First-principles data

amorphous SiO2 with 1.4 free OH per nm², etch step (*O)SiF3 + HF(g) + H2O(g) → *OH + H2O(g) + SiF4(g) (HF breaking the last Si-O back bond, with H2O as the proton's relay; once the site has reacted with 2 HF), at the Si that starts bonded to F at 1.56, F at 1.57, F at 1.58 and O at 1.59 Å, whose 1.59 Å bond breaks, 1.45 nm² cell by rev-vdW-DF2//r²SCAN+rVV10 (remark: r2SCAN+rVV10 missed its lab check on barriers; a higher saddle may lie on the way; one patch of a glass that a learned potential made; one site of one small amorphous model; the saddle covers only a later part of the step; the surface is metastable, as it has a lower form) -> relative TS energy (separated reactants = 0) -0.61 eV